First-principles data

1. ordered Sn0.3Ge0.7 (Cm, monoclinic), neutral germanium vacancy (site 2 of 7), Sn-rich limit, 30-atom supercell: GGA-PBEsol formation energy 2.06 eV
2. CaZn2AsSb (P3m1), neutral Zn vacancy (4-fold site), 30-atom cell, from the pure elements: r²SCAN (remark: doubtful: it includes the strain energy of another functional's geometry) formation energy 1.10 eV
3. NiAs-type lanthanum monoiodide, (11-20) face, 4.0 Å thick: GGA-PBEsol (remark: doubtful: the cell's symmetry or starting geometry may have kept it from a lower structure) work function 2.61 eV
4. Ba2S3 (I41md), Y substituting for Ba (5-fold site), 25% Y: GGA-PBEsol (remark: doubtful) net spin moment of the cell 0.500 μB, largest spin moment on one atom 0.184 μB
5. ordered WGe0.5Si1.5 (Amm2, orthorhombic): GGA-PBE (remark: without LO-TO splitting) highest zone-center phonon 408 cm-1
6. MoVS4 (P-6m2, hexagonal), iron-for-vanadium substitution, substitution level 1/4: DFT-LDA density of states within about 0.4 eV of the Fermi level 0.160 states/eV per atom, net spin moment of the cell 0.000 μB, largest spin moment on one atom 0.000 μB
7. ε-dititanium nitride, neutral titanium vacancy, Ti-rich limit, 24-atom supercell: GGA-PBE formation energy 3.69 eV
8. Ta4InTe4Se4 (F-43m, cubic), (0 0 1) face, 5.5 Å thick: GGA-PBEsol density of states within about 0.2 eV of the Fermi level 0.776 states/eV per atom
9. CaV2O6 (C2/m), neutral O vacancy (site 3 of 3), 27-atom cell, from the pure elements: PW91 (remark: doubtful: it includes the strain energy of another functional's geometry) formation energy 4.46 eV
10. wurtzite magnesium telluride, (10-10) face, 15.8 Å thick: r²SCAN electron affinity 3.01 eV
11. ordered MgSn0.5Ge0.5O3 (R3, rhombohedral), neutral germanium vacancy, periodic cell with 40 atoms: GGA-PBEsol mean outward shift of the defect site's first shell of neighbours 0.270 Å, largest shift of a host atom 0.297 Å
12. CdMnS2 (R3m, rhombohedral), (11-20) face, 8.2 Å thick: PET-OMat-S (machine-learned potential) (remark: not the ground state) surface energy 0.39 J/m2
13. GeHf5N8 (Pm, monoclinic), neutral nitrogen vacancy (site 8 of 8), periodic cell with 28 atoms: GGA-PBEsol mean outward shift of the defect site's first shell of neighbours 0.013 Å, largest shift of a host atom 0.133 Å
14. ordered Ta0.5Nb0.5P (Imm2, orthorhombic), neutral phosphorus vacancy (next to 4 Nb and 2 Ta), periodic cell with 36 atoms: SCAN (remark: doubtful) net spin moment of the cell 0.384 μB, largest spin moment on one atom 0.039 μB
15. MgBe3O4 (P3m1, trigonal): HSE06@PBE calculated band gap 6.44 eV
16. HfZrS4 (C2/m), sheet, 1 layer: DFT-LDA electron affinity 5.55 eV
17. LiNbO3-type lithium metatantalate, (11-20) face, 10.3 Å thick: GGA-PBEsol ionization potential 6.85 eV
18. bulk Janus 3R-MoSSe, isolated sheet, 2-layer slab: PW91 (remark: doubtful) ionization potential 5.80 eV
19. WRuO4 (Cmmm, orthorhombic), (1 0 0) face, 10.2 Å thick: GGA-PBE density of states within about 0.2 eV of the Fermi level 0.635 states/eV per atom
20. Fe3CoPdNi (Amm2, orthorhombic), (0 1 0) face, 7.3 Å thick: GGA-PBEsol work function 4.68 eV
21. NaBa3Ru2O9 (P63/mmc): r2SCAN+rVV10 (remark: not the ground state) largest spin moment on one atom 1.190 μB
22. TeSe (C2), (100) surface, 22.3 Å film: GGA-PBEsol ionization potential 5.11 eV
23. HfNiGeSi (P2_1/m, monoclinic), (0 1 0) face, 5.5 Å thick: r²SCAN work function 4.47 eV
24. cadmium monoxide (Fm-3m, cubic): r²SCAN longitudinal speed of sound in a polycrystal 5.191 km/s, transverse speed of sound in a polycrystal 2.556 km/s, elastic Debye temperature 363.1 K [experiment: Debye temperature 415 K (cubic)]
25. ordered W0.5Mo0.5Te2 (Cm, monoclinic), isolated sheet, 1L nanosheet: vdW-DF-cx electron affinity 3.73 eV
26. monoclinic hafnium(IV) oxide, neutral interstitial oxygen, Hf-rich limit, 24-atom supercell: WC (remark: doubtful: it includes the strain energy of another functional's geometry) formation energy 6.96 eV
27. CrTaO4 (Cmmm), Nb substituting for Ta, 1 in 4: GGA-PBE (remark: doubtful) substitution energy 0.53 eV
28. ZnSnAsP (Cc): GGA-PBEsol volume 23.6 Å³/atom
29. YBaCuFeO5 (P4mm, tetragonal): DFT-LDA (remark: doubtful) density of states within about 0.4 eV of the Fermi level 0.415 states/eV per atom, spin polarisation near the Fermi level -24.27 %
30. NbSSe (R3m, rhombohedral): PBE+D3(BJ) lattice constant a 3.356 Å, lattice constant c 18.23 Å, density 5.712 g/cm³, mean distance to the nearest neighbour 2.506 Å, mean spacing of the layers 6.077 Å
31. CdZn3SSe3 (R3m), neutral S vacancy, 32-atom cell: HSE06@PBE calculated widest gap near the Fermi level 2.487 eV, calculated gap between filled and empty levels 2.487 eV
32. ordered In0.5Ga0.5S (R3m, rhombohedral), lead-for-gallium substitution, substitution level 1/7: PBE+D3(BJ) lattice constant a 3.768 Å, lattice constant c 23.86 Å, mean distance from the doped site to its 4 nearest neighbours 2.996 Å, change in volume per atom 3.300 %